Calculated properties

r²SCAN+rVV10 predicts that an F atom (in F4Mo; bonded to Mo) of reacted MoF6 (split into F4Mo (on Al) and 2 × F (on Al)) on bare Al(111) surface (coverage 0.91 per nm²) (remark: other products may be lower) has a length of the F–Mo bond of 1.85 Å and a height above the topmost non-hydrogen atom of the adsorbate-free surface of 2.9 Å.
r²SCAN+rVV10 predicts that an F atom (bonded to Mo; accepting an H bond from N, accepting an H bond from O; one of 4 alike) of intact adsorbed MoF6 on aminated monoclinic HfO2(001) (bridging NH2: 3.8 nm⁻², bridging OH: 3.8 nm⁻²) (coverage 0.95 per nm²) (remark: the surface is metastable, as it has a lower form; at best metastable, as a reacted form is lower) has a length of the F–Mo bond of 1.92 Å, a H-bond distance as acceptor, measured to the H on the donor O of 1.75 Å, a H-bond distance as acceptor, measured to the H on the donor N of 1.94 Å and a height above the topmost non-hydrogen atom of the adsorbate-free surface of 1.7 Å.
r²SCAN+rVV10 gives an F atom (in F4Mo; bonded to Mo, and to Ti of the surface) of reacted MoF6 (split into F4MoO (with O from the slab, on O and Ti) and 2 × F (on Ti)) on bare rutile-phase TiO2 (110) substrate (coverage 0.87 per nm²) (remark: other products may be lower) a length of the F–Mo bond of 2.26 Å, a d(F–Ti_surf) of 1.87 Å and a height above the topmost non-hydrogen atom of the adsorbate-free surface of 0.6 Å.